- AlI adspecies on the Al termination of Al<sub>3</sub>Ta(110): RPBE//rev-vdW-DF2 (remark: the same calculation in rev-vdW-DF2 missed its lab check; the surface itself rearranges; some starts fell apart, so it may be short-lived) surface binding energy of the adsorbate, E<sub>b</sub> (negative if bound) -1.23 eV, formation energy referenced to solid Al and gas-phase HI and H<sub>2</sub> -0.83 eV